DFT results

4H-SiC (P63mc), interstitial N, net spin 1 μB at charge 0 and 0 μB at charge -1, in a metastable form at charge -1; HSE06; mass-weighted displacement ΔQ between the charge states (0/-1): 2.12 amu^½ Å; largest displacement of an atom between the charge states (0/-1): 0.38 Å
ordered Hf0.5Zr0.5O2 (#7), W dopant on a Hf site, net magnetization 1 μB (q = -3), 0 μB (q = -4); HISS; mass-weighted displacement ΔQ between the charge states (-3/-4): 7.27 amu^½ Å; largest displacement of an atom between the charge states (-3/-4): 0.45 Å
indium gallium zinc oxide (InGaZnO4) (#10), N dopant on an O site, cations ordered, O site, first shell of 2 Ga + 2 Zn with mean distance 1.99 Å, m_tot = 1 μB at q = +2 and 2 μB at q = +1, metastable (not lowest-energy) state at q = +1; DD-r²SCAN (remark: one charge is never the lowest (negative U)); mass-weighted displacement ΔQ between the charge states (+2/+1): 3.79 amu^½ Å; largest displacement of an atom between the charge states (+2/+1): 0.20 Å
monoclinic zirconium oxide, S dopant on an O site, O site in a shell of 3 Zr, mean radius 2.09 Å, charge states +6 and +5 with net moments of 0 μB and 1 μB respectively, the +5 state being metastable; HSE06 (remark: it has rearranged away from the named sites; one charge is never the lowest (negative U); an unsure charge correction); mass-weighted displacement ΔQ between the charge states (+6/+5): 1.79 amu^½ Å; largest displacement of an atom between the charge states (+6/+5): 0.13 Å
monoclinic hafnium dioxide, Ta in an interstitial position, net magnetization 0 μB (q = +5), 1 μB (q = +4); HISS (remark: the same atoms are lower as another defect; an unsure charge correction); mass-weighted displacement ΔQ between the charge states (+5/+4): 2.16 amu^½ Å; largest displacement of an atom between the charge states (+5/+4): 0.10 Å
near-interface oxygen vacancy in a-HfO2/a-Al2O3, distance to interface 2 = 0.3 Å, in a-Al2O3, nearest neighbors 1 × Al, 2 × Hf; HSE06 (remark: one site in one model; the glass itself may hold the carrier; the defect moves or rebonds away from this site; not converged with the cell's size; a lower structure may be missing; this method missed its lab check; includes rebonding); mass-weighted displacement ΔQ between the charge states (+2/0): 18.4 amu^½ Å
elemental silicon-I, vanadium substitutional, net magnetization 1 μB (q = 0), 2 μB (q = -1); r2SCAN (remark: the spin is unsure); mass-weighted displacement ΔQ between the charge states (0/-1): 0.62 amu^½ Å; largest displacement of an atom between the charge states (0/-1): 0.03 Å
zinc-blende SiGe (F-43m), Mn on Si's site, an ordered alloy, net spin 4 μB at charge -1 and 5 μB at charge -2; r2SCAN; mass-weighted displacement ΔQ between the charge states (-1/-2): 1.76 amu^½ Å; largest displacement of an atom between the charge states (-1/-2): 0.07 Å
beta-Si3N4 (P63/m), Ag on Si's site, net spin 2 μB at charge -1 and 1 μB at charge -2; DD-r²SCAN; mass-weighted displacement ΔQ between the charge states (-1/-2): 1.44 amu^½ Å; largest displacement of an atom between the charge states (-1/-2): 0.10 Å
hexagonal La2O3 (P-3m1), vacancy of La, net spin 1 μB at charge 0 and 0 μB at charge -1, in a metastable form at charge -1; HSE06 (remark: the same atoms are lower as another defect); mass-weighted displacement ΔQ between the charge states (0/-1): 3.82 amu^½ Å; largest displacement of an atom between the charge states (0/-1): 0.27 Å
low quartz (silicon dioxide), H-Mg pair (H_i–Mg_Si), net magnetization 1 μB (q = +2), 0 μB (q = +1); HSE06 (remark: it has rearranged away from the named sites; the same atoms are lower as another defect); mass-weighted displacement ΔQ between the charge states (+2/+1): 2.61 amu^½ Å; largest displacement of an atom between the charge states (+2/+1): 0.27 Å
wurtzite gallium(III) nitride, Ga-on-N antisite defect, net magnetization 3 μB (q = +1), 2 μB (q = 0); r2SCAN; mass-weighted displacement ΔQ between the charge states (+1/0): 1.79 amu^½ Å; largest displacement of an atom between the charge states (+1/0): 0.11 Å
diamond (carbon), C vacancy, net magnetization 1 μB (q = +1), 0 μB (q = 0); HISS (remark: the spin is unsure; may be a broken-symmetry spin state); mass-weighted displacement ΔQ between the charge states (+1/0): 0.29 amu^½ Å; largest displacement of an atom between the charge states (+1/0): 0.03 Å
diamond-cubic germanium, Cu substitutional, net magnetization 1 μB (q = -2), 0 μB (q = -3); HISS; mass-weighted displacement ΔQ between the charge states (-2/-3): 2.41 amu^½ Å; largest displacement of an atom between the charge states (-2/-3): 0.09 Å
corundum (aluminium oxide), P dopant on an O site, net magnetization 0 μB (q = +7), 1 μB (q = +6); HSE06 (remark: it has rearranged away from the named sites; one charge is never the lowest (negative U); the same atoms are lower as another defect; an unsure charge correction); mass-weighted displacement ΔQ between the charge states (+7/+6): 2.32 amu^½ Å; largest displacement of an atom between the charge states (+7/+6): 0.26 Å
near-interface oxygen vacancy in a-Al2O3/a-InGaZn4O7, 2.6 Å from interface 2 in a-InGaZn4O7, coordinated by 3 In; HSE06 (remark: one site in one model; the glass itself may hold the carrier; not converged with the cell's size; a lower structure may be missing; this method missed its lab check; includes rebonding); mass-weighted displacement ΔQ between the charge states (+2/0): 9.6 amu^½ Å
cubic gallium(III) phosphide, Ru dopant on a Ga site, net magnetization 2 μB (q = -1), 3 μB (q = -2); HSE06 (remark: the spin is unsure); mass-weighted displacement ΔQ between the charge states (-1/-2): 1.98 amu^½ Å; largest displacement of an atom between the charge states (-1/-2): 0.12 Å